Computed values

With DFT-HSE06, we obtain for Hf on B's site in cubic BAs (F-43m) (charge -1, Hf relaxed off the site, like an interstitial beside a vacancy) (remark: rough, as its electronic state depends on the k-points; rough, as a distortion around the defect is nearly unstable) a Hf–As stretching force constant for the 5th to 6th nearest As among the neighbors of Hf and of its initial site of 8.0 eV/Å² and a Hf–As stretching force constant for the 7th nearest As among the neighbors of Hf and of its initial site of 0.4 eV/Å².